First-principles data

rev-vdW-DF2 run on a-SiO₂ (4.1 OH/nm²), band of the antisymmetric C-H stretch of CH2 bonded to C and Si (mixed with the antisymmetric C-H stretch of CH2 bonded to two C; one mode per cell) at the reacting site after the step O-H* + O-Si(nPr)Cl2* → (O)2Si(nPr)Cl* + HCl (earlier: Si(nPr)Cl3 binds at O-H and loses Cl as HCl), 1.5 nm² per periodic cell (remark: such values missed their lab check in r2SCAN+rVV10; one small patch, and a learned potential made the glass; the product may have lower forms) finished: wave number (harmonic) = 2955 cm-1